Computed values

Q: What does HSE06@PBE give for PbCd2S3 (100) in No. 44 (4.2 Å thick film)?
A: The ionization energy is 6.2 eV.